Calculated properties

- AgHgSc₂Au₄Si₄ (space group Imm2, No. 44): rMS-RPBEl formation energy -0.3 eV/atom
- TiNbSnC (space group P3̄m1, No. 164): r2SCAN meta-GGA formation energy -0.7 eV/atom
- Sr2Zn2In2GaPb3 (space group C2): rev-vdW-DF2 (remark: doubtful: it includes the strain energy of another functional's geometry) formation energy -0.2 eV/atom
- Al2SiS (space group I-42d): MS2 (remark: doubtful: it includes the strain energy of another functional's geometry) formation energy -0.5 eV/atom
- strontium trisulfide (space group Aea2, No. 41): PBEsol+D3(BJ) formation energy -1.4 eV/atom
- Mg₄HfGeO₈ (space group F4̄3m, No. 216): r2SCAN meta-GGA formation energy -2.9 eV/atom
- ScInSe2 (space group R3m): AM05 (remark: doubtful: it includes the strain energy of another functional's geometry) formation energy -1.1 eV/atom
- MgCu2SiS4 (space group I-42m): optB88-vdW (remark: doubtful: it includes the strain energy of another functional's geometry) formation energy -0.9 eV/atom
- ScZnNiIn (space group F4̄3m, No. 216): TPSS formation energy -0.4 eV/atom
- GaAu2Cu9 (space group P-3m1): MACE-MPA-0 (machine-learned potential) formation energy -0.1 eV/atom
- ScHfTi₄ (space group P6̄, No. 174): r2SCAN+SOC formation energy 0.0 eV/atom
- SnPb₃STe₃ (space group Pmm2, No. 25): r2SCAN meta-GGA formation energy -0.5 eV/atom
- NaAlH4 (space group Cmcm): r2SCAN meta-GGA formation energy -0.2 eV/atom [experiment: NaAlH4 (I41/a): formation enthalpy -115.5 kJ/mol (298 K)]
- RhPtAl₂ (space group Cmmm, No. 65): SevenNet-0 (machine-learned potential) (remark: doubtful: it relaxed to a cell whose proportions differ from the given one's by over 8%) formation energy -1.0 eV/atom
- Sr2ZnCdO2Se2 (space group Cm): r2SCAN meta-GGA formation energy -1.9 eV/atom
- YAuCu (space group I4mm): DFT-LDA formation energy -0.6 eV/atom
- ZrNbAlGa₃ (space group R3m, No. 160): HSE06 hybrid DFT formation energy -0.4 eV/atom
- AlB₂PAs₂ (space group Imm2, No. 44): DFT-LDA (remark: doubtful: it includes the strain energy of another functional's geometry) formation energy -0.1 eV/atom
- InGaAl3Sb5 (space group Imm2): TM (remark: doubtful: it includes the strain energy of another functional's geometry) formation energy 0.0 eV/atom
- Pb3ZnSe4 (space group Amm2): DFT (PBEsol) formation energy -0.5 eV/atom
- Ca₃ZnO₄ (space group Cmmm, No. 65): r2SCAN meta-GGA formation energy -2.7 eV/atom
- TiV₂CN₂ (space group P3m1, No. 156): DFT (PBEsol) formation energy -1.0 eV/atom
- HfGeO4 (space group I41/a): DFT (PBEsol) formation energy -2.7 eV/atom
- Mg₆Si₂N (space group Fm3̄m, No. 225): r2SCAN meta-GGA formation energy -0.3 eV/atom